Computed values

We ran PET-OMAD-S (machine-learned potential) on Pd2Al3 (P63/mmc, no. 194) (at 6 GPa) and found that its volume is 16 Å^3/atom.
We ran r2SCAN meta-GGA on Lu2O2Cl5 (Cmmm, no. 65) and found that its lowest zone-centre optic mode frequency (negative when imaginary) is -54.59 cm-1.
We ran rMS-RPBEl on KNaSrCaCl6 (R3, no. 146) (remark: doubtful) and found that its hole effective mass (harmonic mean over directions) is 2.834 m_0.
When Ta4Ni (I4/m) is calculated with HISS, the volume is 17 Å^3/atom.
When C4H4N8 (P21/c, no. 14) (at 0.5 GPa) is calculated with DD-RSH-CAM, the computed E_g (direct) is 5.133 eV.
When C6H6BFO2 (P21/c, no. 14) ((010) in-plane biaxial strain of -1%) is calculated with r²SCAN+D3(BJ), the hole effective mass (harmonic mean over directions) is 4.345 m_0, the strain energy is 0.237 meV atom⁻¹ and the avg. in-plane stress (+ = tension) is -0.449 GPa.
We ran r2SCAN meta-GGA on HfScRu (Pmmm) and found that its formation energy from the elements is -0.5 eV/atom.
When MnCoPd2Ni8 (P-1) (+1.6% biaxial strain in the (001) plane) is calculated with r2SCAN meta-GGA, the max. atomic spin moment m_s is 3.832 Bohr magnetons.
When HRhS2 (Pmn21, no. 31) is calculated with PET-MAD-S 1.6+D3(BJ) (machine-learned potential), the lowest zone-centre optic mode frequency (negative when imaginary) is 103.9 cm-1.
When Ta3O8 (Pmma, no. 51) is calculated with optB88-vdW, the DOS within ~0.4 eV of E_F is 0.421 states/eV per atom.
We ran DFT (PBEsol) on Ru2PdNiSiGe3 (Pm, no. 6) and found that its volume is 14 Å^3/atom.
We ran r2SCAN meta-GGA on GeFe2O4 (Fd-3m, no. 227) ((111) in-plane biaxial strain of -1%) and found that its net spin moment is 1.1 Bohr magnetons per atom.